Calculated properties

According to r2SCAN meta-GGA, the (110) face of cubic Nb₆MnRh in No. 200 (outermost layer a half-occupied layer of Nb, subsurface 2 Nb and MnRh) has a tensile surface stress averaged over directions of 1.7 N/m.
According to r2SCAN meta-GGA, the (0001) face of rhombohedral Sr₇Nb₆O₂₁ in No. 148 (outermost layer Sr, subsurface 3 O) has a tensile surface stress averaged over directions of -0.9 N/m.
At the r2SCAN meta-GGA level, the (100) face of orthorhombic NiPdTe in No. 62 (outermost layer Te, subsurface Ni) shows a tensile surface stress averaged over directions of 1.4 N/m.
At the r²SCAN+rVV10 level, the (010) face of diindium pentatelluride(I) in No. 9 (outermost layer Te, subsurface Te and Te) shows a tensile surface stress averaged over directions of 0.2 N/m.
At the r²SCAN+rVV10 level, the (101̄0) face of hexagonal Pr₃TiSb₅ in No. 193 (outermost layer Pr, subsurface Sb) shows a tensile surface stress averaged over directions of 0.5 N/m.
According to r2SCAN meta-GGA, the (001) face of orthorhombic CaMgGe in No. 62 (outermost layer Ca, subsurface Ge) has a tensile surface stress averaged over directions of 0.1 N/m.
According to r²SCAN+rVV10, the (110) face of tetragonal KAgSe in No. 129 (outermost layer a half-occupied layer of Ag, subsurface KSe) has a tensile surface stress averaged over directions of -0.2 N/m.
At the r2SCAN meta-GGA level, the (111̄) face of monoclinic bismuth niobate in No. 15 (outermost layer O (out of BiO), subsurface Bi (out of BiO) and O) shows a tensile surface stress averaged over directions of -0.6 N/m.
At the r2SCAN meta-GGA level, the (010) face of monoclinic SrCa₆Ag₂ in No. 12 (outermost layer SrCa₆Ag₂, subsurface SrCa₆Ag₂) shows a tensile surface stress averaged over directions of 0.6 N/m.
At the r2SCAN meta-GGA level, the (011̄2) face of rhombohedral Bi₆VO₁₂ in No. 148 (outermost layer Bi, subsurface O) shows a tensile surface stress averaged over directions of -0.7 N/m.
According to r2SCAN meta-GGA, the (100) face of tetragonal SrCu₄SbP₂ in No. 123 (outermost layer a half-occupied layer of Cu₂P₂, subsurface SrCu₂Sb) has a tensile surface stress averaged over directions of 0.4 N/m.
According to r2SCAN meta-GGA, the (001) face of tetragonal Ba₅Si₃ in No. 130 (outermost layer Si, subsurface 4 Ba) has a tensile surface stress averaged over directions of -0.2 N/m.
According to r2SCAN meta-GGA, the (001) face of tetragonal CaTaRh₂ in No. 123 (outermost layer a half-occupied layer of Ca, subsurface Rh) has a tensile surface stress averaged over directions of 2.3 N/m.
According to r2SCAN meta-GGA, the (001) face of orthorhombic Ca₃MgIn in No. 63 (outermost layer Ca₃MgIn, subsurface Ca₃MgIn) has a tensile surface stress averaged over directions of 0.5 N/m.
At the r2SCAN meta-GGA level, the (101) face of tetragonal bismuth copper oxytelluride in No. 129 (outermost layer Bi, subsurface CuO) shows a tensile surface stress averaged over directions of 0.1 N/m.
At the r2SCAN meta-GGA level, the (001) face of monoclinic Ta₂NiP in No. 11 (outermost layer Ta, subsurface P) shows a tensile surface stress averaged over directions of -2.1 N/m.
At the r2SCAN meta-GGA level, the (110) surface of Cr3GaC in Pm-3m (ending in half a plane of Cr over CrGaC) shows a tensile surface stress averaged over directions of 0.1 N/m.
According to r2SCAN meta-GGA, the (110) surface of ScAg2 in I4/mmm (ending in ScAg2 over ScAg2) has a tensile surface stress averaged over directions of 1.1 N/m.
According to r²SCAN+rVV10, the (001) surface of La6P2Te3S in C2/m (ending in half a plane of S over La) has a tensile surface stress averaged over directions of 0.4 N/m.
According to r²SCAN+U, the (111) face of delta-manganese orthogermanate (outermost layer 2 O, subsurface MnO) has a tensile surface stress averaged over directions of 1.6 N/m.
At the r²SCAN+rVV10 level, the (041) surface of Ta2NiSe5 in Cmcm (ending in Se (out of 3 Se) over Se, half a plane of Ta, Ni, Se, Ta, 3 Se, 2 Se (out of 3 Se) and Se) shows a tensile surface stress averaged over directions of 0.2 N/m.
At the r2SCAN meta-GGA level, the (0001) face of rhombohedral chromium(III) selenide (outermost layer a half-occupied layer of Cr, subsurface 3 Se) shows a tensile surface stress averaged over directions of 0.5 N/m.
According to r2SCAN meta-GGA, the (110) surface of Hf3InB in Pm-3m (ending in half a plane of Hf over HfInB) has a tensile surface stress averaged over directions of 1.6 N/m.
According to r2SCAN meta-GGA, the (110) face of cubic TiCoPtZn in No. 216 (outermost layer TiCoPtZn, subsurface TiCoPtZn) has a tensile surface stress averaged over directions of 2.7 N/m.